compound	space group	system	theory	remark	N(E) within ~0.4 eV of EF [states/eV per atom]
AuIn2	P4/nmm, #129	neutral In vacancy (next to 5 Au and 8 In), cell size N_atoms = 24	PBE	doubtful	0.393